We ran r2SCAN+rVV10 on SrCaMgSbAs [Cmc2_1] and found that its mean on site force constant (Sr) is 63 N/m, its mean on site force constant (Ca) is 72 N/m, its mean on site force constant (Mg) is 83 N/m, its mean on site force constant (Sb) is 92 N/m and its mean on site force constant (As) is 93 N/m.

We ran r²SCAN on zinc-blende BeO (at T = 600 K) and found that its lattice thermal conductivity is 170 W/(m K), its isotopically pure lattice thermal conductivity is 180 W/(m K), its lattice thermal conductivity in 100 nm grains is 120 W/(m K), its lattice thermal diffusivity is 35 mm²/s, its isochoric heat capacity is 4.96 MJ/(m³ K) and its heat capacity weighted anharmonic linewidth percent of frequency is 0.67.